DFT results

MgCd<sub>2</sub>Se<sub>3</sub> (P3m1, trigonal); PBEsol+D3; hole effective mass (harmonic mean over directions) 0.269 m_0
C<sub>2</sub>N<sub>2</sub>Se (Pbca, orthorhombic); r2SCAN; hole effective mass (harmonic mean over directions) 1.938 m_0
Cs<sub>2</sub>InCl<sub>5</sub> (P4/mmm, tetragonal); PBEsol (remark: doubtful); hole effective mass (harmonic mean over directions) 1.571 m_0
Hf<sub>2</sub>SnSSe<sub>5</sub> (P3m1, trigonal), biaxially strained by +2% in the (0001) plane, cell otherwise fixed; r²SCAN+rVV10; hole effective mass (harmonic mean over directions) 0.310 m_0
Mo<sub>4</sub>SSe<sub>3</sub>Te<sub>4</sub> (Cm, monoclinic); r²SCAN+rVV10; hole effective mass (harmonic mean over directions) 1.556 m_0
LiNbIrAl (F-43m, cubic); r2SCAN (remark: doubtful: the gap is so narrow that the bands may be inverted); hole effective mass (harmonic mean over directions) 0.244 m_0
PbGeS<sub>2</sub>O<sub>8</sub> (R-3m, rhombohedral); PBEsol; hole effective mass (harmonic mean over directions) 1.683 m_0
Cs<sub>3</sub>Na<sub>2</sub>Cl<sub>3</sub>IBr (I-4m2, tetragonal); r2SCAN; hole effective mass (harmonic mean over directions) 0.999 m_0